Calculated properties

Compound; Space group; Theory; Formation energy per atom [eV atom⁻¹]; observed
tetragonal WSi2; I4/mmm; r²SCAN; -0.3; formation enthalpy = -22 kcal/mol (C11 tetragonal)
Sn₄Au₃Li; P6₃mc; r²SCAN; -0.3; -
AgK₂Sb; Cmcm; r²SCAN; -0.5; -
NiTiP₂; P6₃/mmc; r²SCAN; -0.8; -
Sr₂P₂Se₆; P2₁/c; r²SCAN; -1.1; -
VPtO₄; Cmmm; r2SCAN+U; -1.6; -
Y₂Te; I4/mmm; r2SCAN+rVV10; -1.0; -
honeycomb layered Co₂Na₃SbO₆; -; r2SCAN+U; -1.7; -
Mo9NiSi6; I-42m; r²SCAN; -0.4; -
L12-ordered Au₃Ag; -; r2SCAN+rVV10; -0.1; -
Ir₄Fe₅; I4/mmm; r²SCAN; -0.2; -
YCI; C2/m; optB86b-vdW; -1.0; -